| formula | symmetry | system | functional | remark | result |
|---|---|---|---|---|---|
| AgNiF₂ | R-3m | - | GGA-PBEsol | - | net magnetic moment 0.48 μB per atom |
| Hf₃S₄Se₂ | P31m | - | DD-PBE0+SOC | - | computed widest gap near the Fermi level 1.425 eV; computed gap between filled and empty levels 1.425 eV |
| PBr5 | Pbcm | neutral Br vacancy (site 1 of 4), 48-atom cell | GGA-PBEsol | - | net spin moment of the cell 1 μB; largest spin moment on one atom 0.187 μB |
| In₃Ni₇(100) surface | C2/m | film 6.5 angstroms in thickness | GGA-PBEsol | - | surface energy 1.58 J/m² |
| VK₂Br₆(110) surface | C2/m | film 11.7 angstroms in thickness | HSE06 | - | largest spin moment on one atom 1.065 μB |
| Ni₄Pd(001) surface | C2/m | film 5.3 angstroms in thickness | GGA-PBEsol | - | density of states within about 0.2 eV of the Fermi level 1.865 states/eV per atom; spin polarisation near the Fermi level -79.97 %; largest spin moment on one atom 0.799 μB |
| BiAgMg(110) surface | F-43m | film 7.0 angstroms in thickness | HSE06 | doubtful: it includes the strain energy of another functional's geometry | surface energy 0.54 J/m² |
| MoSrF₆(110) surface | Fm-3m | film 9.2 angstroms in thickness | r²SCAN | - | largest spin moment on one atom 1.535 μB |
| AuSrP(001) surface | P2₁3 | film 6.5 angstroms in thickness | HSE06 | - | surface energy 0.75 J/m² |
| CaSb | P63/mmc | - | GGA-PBEsol | - | formation energy -0.91 eV per atom |
| Sn₅Pd₂La₄ | C2/m | yttrium atom occupying a lanthanum lattice site (Y_La) (15-fold site), substituted fraction x = 1/12 | BEEF-vdW | - | density of states within about 0.4 eV of the Fermi level 0.566 states/eV per atom |
| Gd₄Ca₃O₉ | R3 | lutetium atom occupying a calcium lattice site (Lu_Ca) (site 2 of 3), substituted fraction x = 1/6 | MVS | doubtful | net spin moment of the cell 55.25 μB; largest spin moment on one atom 6.742 μB |
| Al₄SrBaO₈ | P-31m | neutral strontium interstitial (Srᵢ), pure-element reservoirs, 42-atom supercell | GGA-PBEsol | - | formation energy 4.54 eV |
| CaIrO3-type ZnNaF₃ | - | neutral vacant fluorine site (Va_F) (site 2 of 2), calculated in a cell of 30 atoms | r²SCAN | - | largest shift of a host atom 0.154 Å |
| Al₅P₄As(010) surface | Cm | film 3.9 angstroms in thickness | GGA-PBEsol | - | ionization potential 5.96 eV |
| Ga₅Zn₂Ti₅ | C2/m | neutral vacant titanium site (Va_Ti) (next to 6 Ga, 2 Ti and 4 Zn), pure-element reservoirs, 36-atom supercell | HSE06 | doubtful: it includes the strain energy of another functional's geometry | formation energy 2.21 eV |